Simulation summary

| Crystal | Symmetry | Case | Theory | Result |
|---|---|---|---|---|
| Co2AgNaO4 | C2/m | - | DFT-PBEsol | unit-cell parameter a 11.14 Å; unit-cell parameter b 2.866 Å; lattice parameter c 5.002 Å; density ρ 6.609 g cm⁻³; mean nearest-neighbour distance 2.033 Å; β (conventional cell) 100.4 deg |
| CaGaGeH | P3m1 | Zn substituting for Ga, 1 in 9 | DFT-PBE | unit-cell parameter a 4.160 Å; lattice parameter c 4.805 Å; average distance from the dopant atom to the nearest neighboring atom 1.751 Å; change in average atomic volume -0.337 % |